1. Sc-Co-Cu compound Sc₄Co₂Cu [R3̄m], (0001) surface, d_slab = 7.0 Å: r2SCAN vacuum work function 2.8 eV